Calculated properties

[PET-OMat-S (machine-learned potential)] Tl2PdS2 (thallium palladium sulfide) [Cmc21, No. 36]: G_Hill = 5.00 GPa, E_VRH = 14.17 GPa, VRH Poisson's ratio = 0.416, longitudinal wave velocity of the polycrystalline aggregate = 2.154 km/s, transverse acoustic velocity vT in polycrystalline form = 0.819 km/s, Debye temperature ΘD from the average sound velocity = 93.61 K
[PET-MAD-S 1.6 (machine-learned potential)] Ba2Mg2AsSbF2 [P4mm, No. 99]: G_Hill = 27.73 GPa, E_VRH = 68.92 GPa, elastic constant C11 = 98.69 GPa, elastic constant C12 = 13.87 GPa, elastic constant C13 = 30.11 GPa, elastic constant C33 = 60.59 GPa
[MACE-MPA-0 (machine-learned potential)] Sc2Co3Ga [R-3m]: G_Hill = 45.35 GPa, E_VRH = 121.3 GPa, elastic constant C11 = 207.1 GPa, elastic constant C12 = 93.17 GPa, elastic constant C13 = 83.00 GPa, elastic constant C33 = 188.1 GPa
[MACE-MPA-0+D3(BJ) (machine-learned potential)] BiBr3 (bismuth bromide) [R-3, No. 148]: G_Hill = 5.90 GPa, E_VRH = 15.06 GPa, elastic constant C11 = 21.20 GPa, elastic constant C12 = 9.20 GPa, elastic constant C13 = 5.81 GPa, elastic constant C33 = 18.15 GPa